Computed values

Formula; Space group; System; Method; Cleavage energy [J/m²]
Ni2STe; #160; 2D form, 1 layer thick; PBE+D3(BJ); 0.8